Calculated properties

Au_5 on bare Si(100)-p(2×2) featuring buckled surface dimers, no passivation, putative global minimum, unreacted with the surface / r2SCAN+rVV10 (remark: this method missed its lab check; may include a change of the surface itself; rests on an intact structure that is metastable against reacting with the surface) / binding energy of one atom to the rest of the adsorbed cluster, relative to an isolated adatom (positive if bound) 0.48 eV
Pt_4 on clean ZrN(100), putative global minimum, unreacted with the surface / RPBE (remark: the same calculation in r2SCAN+rVV10 missed its lab check; the program warned about an electronic state) / binding energy of one atom to the rest of the adsorbed cluster, relative to an isolated adatom (positive if bound) 0.45 eV